Calculated properties

Fe2PAsSe6 [Cm, No. 8] was studied in rev-vdW-DF2, where its cell volume per atom equals 20.6 Å³/atom. Sn2GeSiO8 [I-4, No. 82] was studied in SevenNet-l3i5 (machine-learned potential), where its cell volume per atom equals 10.5 Å³/atom. Within PET-OMat-S (machine-learned potential), MoWNb [Fmm2, No. 42] is found to have a cell volume per atom of 16.7 Å³/atom. Within EAM (force field), Ta2W2Mo [Fmm2] is found to have a cell volume per atom of 16.6 Å³/atom.